Simulation summary

ordered Ge$_{0.75}$Sn$_{0.25}$Se$_{0.5}$Te$_{0.5}$ (P4mm), +1.6% [110] uniaxial strain | mBEEF | V/N: 26.8 Å³/atom
Sr2Pt3AuSn4 (P-4m2) | DFT-r2SCAN | V/N: 23.6 Å³/atom
AgCuAl$_{2}$Se$_{4}$ (Amm2) | r2SCAN+D4 | V/N: 22.8 Å³/atom
Mg$_{4}$Hg$_{2}$STe$_{5}$ (P3m1) | DFT-r2SCAN | V/N: 25.9 Å³/atom
HfZr$_{2}$N (Cmmm) | BLYP | V/N: 18.6 Å³/atom
Fe$_{6}$GaCd (P4/mmm) | DFT-HSE06 (remark: doubtful: it relaxed to a cell whose proportions differ from the given one's by over 8%) | V/N: 13.8 Å³/atom
ScCu7O12 (Im-3) | SG4 | V/N: 9.3 Å³/atom
Sc4Ru3Pd (I41/amd) | PET-MAD-S 1.6 (machine-learned potential) | V/N: 16.6 Å³/atom